According to r2SCAN, Zr$_2$NbSi$_2$(211) surface [P4/mbm] has a γ$_{surf}$ of 2.17 J m-2.

At the r2SCAN level, CuAl$_7$Ti$_8$N$_{16}$(031) surface [P$\bar{1}$] shows a γ$_{surf}$ of 1.39 J m-2.

At the r2SCAN+rVV10 level, the (2-1-13) surface of Ta8Ru [R-3] shows a γ$_{surf}$ of 2.97 J m-2.

According to r2SCAN, La$_4$Bi$_2$Te(001) surface [I$\bar{4}$2d] has a γ$_{surf}$ of 0.73 J m-2.

At the r2SCAN level, Al$_5$C$_3$N(0001) surface [P6$_3$/mmc] shows a γ$_{surf}$ of 1.00 J m-2.

According to r2SCAN, Sr$_4$LaO(BO$_3$)$_3$(20$\bar{1}$) surface [Cm] has a γ$_{surf}$ of 0.66 J m-2.

At the r2SCAN level, ScZr$_2$Ga$_2$(101) surface [P4/mbm] shows a γ$_{surf}$ of 1.90 J m-2.

According to r2SCAN, KSrBi$_2$(102) surface [P4/mmm] has a γ$_{surf}$ of 0.30 J m-2.

According to r2SCAN, YAg$_{16}$In$_7$B$_8$S$_{32}$(110) surface [I$\bar{4}$] has a γ$_{surf}$ of 0.37 J m-2.

At the r2SCAN level, the (20-21) surface of Zr9Mo4B [P63/mmc] shows a γ$_{surf}$ of 2.11 J m-2.

According to r2SCAN, the (11-20) surface of Co3Al4 [R-3m] has a γ$_{surf}$ of 1.98 J m-2.

At the r2SCAN level, ZrRuSi(20$\bar{2}$1) surface [P$\bar{6}$2m] shows a γ$_{surf}$ of 2.22 J m-2.

According to r2SCAN+rVV10, Rb$_3$Bi$_2$I$_6$Br$_3$(010) surface [P2$_1$/c] has a γ$_{surf}$ of 0.20 J m-2.

According to r2SCAN, HfRhGe(10$\bar{1}$0) surface [P$\bar{6}$2m] has a γ$_{surf}$ of 2.02 J m-2.

According to r2SCAN, InAl$_{31}$N$_{32}$(110) surface [P$\bar{4}$3m] has a γ$_{surf}$ of 2.45 J m-2.

According to r2SCAN, Fe$_6$Ga$_5$(100) surface [C2/m] has a γ$_{surf}$ of 1.71 J m-2.

According to r2SCAN, the (110) surface of Mg2ZrO4 [Imma] (remark: may be polar) has a γ$_{surf}$ of 1.90 J m-2.

At the r2SCAN level, MgPtZn(021) surface [Cmcm] shows a γ$_{surf}$ of 1.09 J m-2.

At the r2SCAN level, Nb$_2$Si(001) surface [I4/mcm] shows a γ$_{surf}$ of 2.57 J m-2.

At the r2SCAN level, the (310) surface of Ti3InB [Pm-3m] shows a γ$_{surf}$ of 2.30 J m-2.

According to r2SCAN, Nb$_2$Co$_3$Ge(20$\bar{2}$3) surface [P6$_3$/mmc] has a γ$_{surf}$ of 2.54 J m-2.

At the r2SCAN level, BaGaSiH(11$\bar{2}$0) surface [P3m1] shows a γ$_{surf}$ of 0.75 J m-2.

At the r2SCAN level, Hf$_2$Ir(331) surface [Fd$\bar{3}$m] shows a γ$_{surf}$ of 2.06 J m-2.

According to r2SCAN, Ag$_3$AuS$_2$(13$\bar{4}$1) surface [R$\bar{3}$m] has a γ$_{surf}$ of 0.25 J m-2.